PBEsol predicts that the isolated Ta adatom on Pd(111) at an A step (square microfacet) (remark: the adatom is metastable, as it's lower once it enters or rearranges the surface) has a distance to the nearest Pd atom (at the step's foot) of 2.40 Å, a Bader charge (at the step's foot) of 1.35 e and a magnitude of its Hirshfeld spin moment (at the step's foot) of 0.00 μB.